Calculated properties

With HSE06+D3(BJ), we obtain for RhSeSO8 (Cm) a net spin moment of 0.09 μB/atom. With PBEsol, we obtain for Mn substituting for Co (12-fold site) in Co21B6Sn2 (Fm-3m) (1 in 21) a substitution energy E_sub of 0.00 eV. With WC, we obtain for the (100) surface of Bi2Se3 (P21/m) (7.2 Å film) (remark: doubtful: it includes the strain energy of another functional's geometry) a surface energy σ of 0.13 J/m2. With r2SCAN, we obtain for the (11-20) facet of Co (P6/mmm) (9.7 Å slab) a mean density of states in a window of roughly ±0.2 eV centred on EF of 0.815 states/eV per atom, a near-EF spin polarization of -68.81 % and a max. atomic spin moment ms of 1.949 μ_B. With HISS, we obtain for the (1 0 0) facet of BeGeN2 (Pna2_1) (7.7 Å slab) an electron affinity χ of 3.35 eV. With PBEsol, we obtain for Ni_Fe (site 1 of 2) in Rb4K2Fe2O5 (Cm) (on 1 of 4 sublattice sites) a net spin magnetization integrated over the cell of 2 μ_B and a max. atomic spin moment ms of 2.970 μ_B. With LDA, we obtain for the (11-20) facet of ZnAlSbTe (R3m) (4.3 Å slab) a valence band maximum below the vacuum level of 5.38 eV. With PBEsol, we obtain for ordered Cd0.6Hg0.4S0.6Se0.4 (C2) a shear modulus (VRH average) of 16.07 GPa, an isotropic Young's modulus in the Voigt–Reuss–Hill (VRH) scheme of 44.08 GPa, a νH of 0.371, an aggregate compressional wave velocity VP of 3.535 km s⁻¹, a transverse elastic wave velocity in the polycrystal of 1.601 km s⁻¹ and a Debye temperature from elastic constants of 180.8 K. With r2SCAN, we obtain for SrCa2Ag9 (C2/m) a unit-cell parameter a of 9.905 angstrom, a lattice parameter b of 5.719 angstrom and a cell length c of 9.796 angstrom. With r2SCAN, we obtain for Ni3AuSb8 (R-3) a unit-cell parameter a of 9.036 angstrom, a cell length c of 11.00 angstrom, a mass per unit volume of 8.628 g/cm³, a mean nearest-neighbour distance of 2.596 angstrom and a minimum nearest-neighbour distance of 2.566 angstrom. Calculations on NiCuIn4 (P4/mmm) with LDA yield a theoretical electronic band gap of 0.00 eV. Calculations on a vanadium atom occupying a zirconium lattice site in BaZrO3 (I4/mcm) (on 1 of 8 sublattice sites) with r2SCAN+rVV10 yield a net spin magnetization integrated over the cell of 1 μ_B and a max. atomic spin moment ms of 0.840 μ_B. With PBEsol, we obtain for D022 MoNi3 (I4/mmm) a bulk modulus of 260 GPa. With r2SCAN, we obtain for Zr_Ta in TiSi3TaC5 (P3m1) (on 1 of 4 sublattice sites) a mean density of states in a window of roughly ±0.4 eV centred on EF of 0.195 states/eV per atom. Calculations on Re_Ni in Ni (on 1 of 27 sublattice sites) with vdW-DF-cx (remark: doubtful: it includes the strain energy of another functional's geometry) yield a substitution energy E_sub of 0.02 eV. Calculations on the (11-20) facet of Sc4Ru2PdGa (R-3m) (11.4 Å slab) with HSE06 yield a WF of 3.84 eV.